Crystal & Space group & System & Theory & E_surf [J/m2] \\
\hline
Ti₅N₄(312̄) surface & C2/m & - & r²SCAN & 1.62 \\
Co19Si8B4 & C2 & (111) surface & r²SCAN & 2.36 \\
Nb₁₄S₅(100) surface & Pnma & - & r2SCAN+rVV10 & 2.00 \\
CaSc₄Au₅(001) surface & P4/mmm & - & r²SCAN & 1.07 \\